Compound & Symmetry & Case & Method & Remark & Result \\
\hline
tetragonal Al$_{6}$TaTi & P4/mmm, No. 123 & $\mathrm{Sn_{Al}}$ (next to 8 Al, 2 Ta and 2 Ti), 1/24 substitution & DFT-PBEsol & - & mean density of states in a window of roughly ±0.4 eV centred on E$_{F}$ 0.283 states/eV per atom \\
rhombohedral Sn$_{2}$CuAuNi$_{4}$ & R$\bar{3}$m, No. 166 & $\mathrm{Cd_{Sn}}$, 1/8 substitution & r2SCAN+SOC & - & mean density of states in a window of roughly ±0.4 eV centred on E$_{F}$ 0.549 states/eV per atom \\
monoclinic TiZrHf$_{2}$Si$_{4}$ & Pm, No. 6 & - & DFT-PBE & - & mean density of states in a window of roughly ±0.4 eV centred on E$_{F}$ 0.339 states/eV per atom \\
trigonal SnNbS$_{4}$ & P$\bar{3}$m1, No. 164 & $\mathrm{Al_{Sn}}$, 1/4 substitution & PBE+D3(BJ) & - & mean density of states in a window of roughly ±0.4 eV centred on E$_{F}$ 0.433 states/eV per atom \\
trigonal MoTiN & P3m1, No. 156 & - & DFT-PBEsol & - & mean density of states in a window of roughly ±0.4 eV centred on E$_{F}$ 0.422 states/eV per atom \\
rhombohedral Al$_{4}$CuRu & R$\bar{3}$m, No. 166 & - & DFT-PBEsol & - & mean density of states in a window of roughly ±0.4 eV centred on E$_{F}$ 0.388 states/eV per atom \\
TiTaC2 & R-3m & Cl substituting for C, 1 in 14 & DFT-r2SCAN & - & mean density of states in a window of roughly ±0.4 eV centred on E$_{F}$ 0.274 states/eV per atom \\
cubic AlCo$_{4}$Ti & F$\bar{4}$3m, No. 216 & - & DFT-PBEsol & - & mean density of states in a window of roughly ±0.4 eV centred on E$_{F}$ 1.313 states/eV per atom \\
WC-type NbN & P-6m2 & - & DFT-PBEsol & - & mean density of states in a window of roughly ±0.4 eV centred on E$_{F}$ 0.134 states/eV per atom \\
AgCd2AlTe4 & Pmm2 & - & PBE+D4 & - & mean density of states in a window of roughly ±0.4 eV centred on E$_{F}$ 0.050 states/eV per atom \\
TaMoN2 & P-3m1 & neutral Mo vacancy, 36-atom cell & BLYP & - & mean density of states in a window of roughly ±0.4 eV centred on E$_{F}$ 0.338 states/eV per atom \\
orthorhombic ReMoS$_{2}$Te$_{2}$ & Imm2, No. 44 & $\mathrm{Bi_{Re}}$, 1/4 substitution & revTPSS & - & mean density of states in a window of roughly ±0.4 eV centred on E$_{F}$ 0.437 states/eV per atom \\
tetragonal Cu$_{2}$ZrSc & P4/mmm, No. 123 & $\mathrm{Sc_{Cu}}^{×}$, supercell of 32 atoms & DFT-PBEsol & - & mean density of states in a window of roughly ±0.4 eV centred on E$_{F}$ 1.069 states/eV per atom \\
Ag5HgSn2 & Pm & - & DFT-PBEsol & - & mean density of states in a window of roughly ±0.4 eV centred on E$_{F}$ 0.255 states/eV per atom \\
hexagonal ordered Ta$_{0.5}$Nb$_{0.5}$C & P$\bar{6}$m2, No. 187 & - & DFT (LDA) & - & mean density of states in a window of roughly ±0.4 eV centred on E$_{F}$ 0.382 states/eV per atom \\
IrCuAl2 & Cmme & Cd substituting for Al (12-fold site), under +1.2% of biaxial strain in the (010) plane (on the ordered crystal's own axes), 1 in 16 & DFT-PBEsol & - & mean density of states in a window of roughly ±0.4 eV centred on E$_{F}$ 0.089 states/eV per atom \\
orthorhombic Al$_{18}$Ta$_{4}$WTi & Cmmm, No. 65 & $\mathrm{V_{Ta}}^{×}$ (site 2 of 2), supercell of 48 atoms & DFT-r2SCAN & - & mean density of states in a window of roughly ±0.4 eV centred on E$_{F}$ 0.208 states/eV per atom \\
ZrCl & - & $\mathrm{S_{Cl}}$ in a sheet, 12.5% S-doped & DFT-PBEsol & - & mean density of states in a window of roughly ±0.4 eV centred on E$_{F}$ 0.233 states/eV per atom \\
triclinic In$_{2}$AuSb$_{2}$ & P$\bar{1}$, No. 2 & - & DFT-PBEsol & - & mean density of states in a window of roughly ±0.4 eV centred on E$_{F}$ 0.392 states/eV per atom \\
rhombohedral Al$_{5}$Ag$_{2}$ & R$\bar{3}$m, No. 166 & $\mathrm{Ag_{i}}^{×}$, supercell of 28 atoms & DFT-PBEsol & - & mean density of states in a window of roughly ±0.4 eV centred on E$_{F}$ 0.337 states/eV per atom \\
rocksalt HfC & - & - & SCAN & doubtful & mean density of states in a window of roughly ±0.4 eV centred on E$_{F}$ 0.124 states/eV per atom \\
tetragonal perovskite RuSrO$_{3}$ & I4/mcm, No. 140 & $\mathrm{N_{O}}$ (6-fold site), 16.7% N-doped & SCAN & - & mean density of states in a window of roughly ±0.4 eV centred on E$_{F}$ 0.281 states/eV per atom; DOS spin polarization near E$_{F}$ -69.16 %; total magnetization of the cell 0.977 μB; maximum local spin moment 0.347 μB \\
monoclinic NbTaC & P2/m, No. 10 & - & DFT (LDA) & - & mean density of states in a window of roughly ±0.4 eV centred on E$_{F}$ 0.404 states/eV per atom \\
monoclinic ordered Hf$_{1.5}$Zr$_{1.5}$N$_{2}$ & Cm, No. 8 & - & WC & - & mean density of states in a window of roughly ±0.4 eV centred on E$_{F}$ 0.464 states/eV per atom \\
Hf4ZrTi2IrSi8 & Pm & - & DFT-r2SCAN & - & mean density of states in a window of roughly ±0.4 eV centred on E$_{F}$ 0.401 states/eV per atom \\
tetragonal CoTa$_{2}$ & I4/mcm, No. 140 & with -1% equibiaxial strain applied parallel to (001) & PBE+SOC & - & mean density of states in a window of roughly ±0.4 eV centred on E$_{F}$ 0.914 states/eV per atom \\
LiFeP & P4/nmm & Cl substituting for P, 1 in 8 & DFT-PBE & - & mean density of states in a window of roughly ±0.4 eV centred on E$_{F}$ 0.441 states/eV per atom \\
pyrite-type OsSe$_{2}$ & - & $\mathrm{Bi_{Se}}$, 1/16 substitution & DFT-PBEsol & doubtful & mean density of states in a window of roughly ±0.4 eV centred on E$_{F}$ 0.265 states/eV per atom \\
tetragonal Ir$_{2}$ThSi$_{2}$ & P4/nmm, No. 129 & - & DFT-r2SCAN & - & mean density of states in a window of roughly ±0.4 eV centred on E$_{F}$ 0.462 states/eV per atom \\
rhombohedral Sc$_{6}$YN$_{7}$ & R$\bar{3}$m, No. 166 & - & DFT (LDA) & - & mean density of states in a window of roughly ±0.4 eV centred on E$_{F}$ 0.046 states/eV per atom \\
hexagonal Nb$_{2}$TaP$_{3}$ & P$\bar{6}$m2, No. 187 & $\mathrm{V_{P}}^{×}$ (next to 6 Nb), supercell of 24 atoms & DFT-PBE & - & mean density of states in a window of roughly ±0.4 eV centred on E$_{F}$ 0.410 states/eV per atom \\
Ga2NP & P3m1 & C substituting for P, 1 in 9 & revTPSS & - & mean density of states in a window of roughly ±0.4 eV centred on E$_{F}$ 0.101 states/eV per atom \\